Simulation summary

compound  symmetry  system  theory  remark  result
As1 Mg2 Ni3  P63/mmc, #194  -  HSE06  doubtful: it includes the strain energy of another functional's geometry  formation energy -0.41 eV/atom
Ta3Zr3GaBi2  P-62m  -  vdW-DF3-opt2  -  calculated band gap 0.00 eV
In2Al3N5  I-4m2  neutral O interstitial, 50-atom cell, from the pure elements  PBEsol  -  formation energy 0.45 eV
Ag1 Bi1 In4 Ni6  Imm2, #44  -  LDA  -  density of states within about 0.4 eV of the Fermi level 0.569 states/eV per atom
La8Ag2Al  C2/m  -  PBEsol  -  volume 29.9 Å³/atom
ZrTi2Pt2NiGe3  Cm  -  LDA  doubtful: it includes the strain energy of another functional's geometry  formation energy -0.87 eV/atom
CaLaPt4  F-43m  neutral Pt vacancy, 24-atom cell, from the pure elements  LDA  doubtful: it includes the strain energy of another functional's geometry  formation energy 2.82 eV
Ti3Cu3O  Fd-3m  C substituting for O, 1 in 4  r²SCAN  -  lattice constant a 11.19 Å; mean distance from the doped site to its 6 nearest neighbours 2.090 Å; change in volume per atom 0.574 %
Ba1 Hf1 Se3  Cmcm, #63  neutral interstitial H (H_i), vs. pure elements, 30 atoms/cell  rMS-RPBEl  doubtful: it includes the strain energy of another functional's geometry  formation energy 1.03 eV
Nb3 Te4  P63/m, #176  -  PBEsol  -  density of states within about 0.4 eV of the Fermi level 0.439 states/eV per atom
Ge1 Si6 Sn1  P-42m, #111  -  SCAN  -  volume 22.0 Å³/atom
(110) beta-TaNO surface  P21/c, #14  10.5 Å thick layer  PBEsol  -  electron affinity 3.65 eV